Simulation summary

NiPd3 (space group Cmcm)
functional: hybrid DFT (HSE06)
computed band gap: 0.00 eV

CsTlNpBr6 (space group P-31c)
functional: r2SCAN+U
electric field gradient Vzz at Cs: 3.33 ×10²¹ V/m²
Cs-site field-gradient asymmetry parameter: 0.00
absolute value of eQV_zz/h at the cesium nucleus: 0.276 MHz
highest-frequency Cs NQR line: 0.059 MHz
electric field gradient Vzz at Tl: 7.15 ×10²¹ V/m²
Tl-site field-gradient asymmetry parameter: 0.00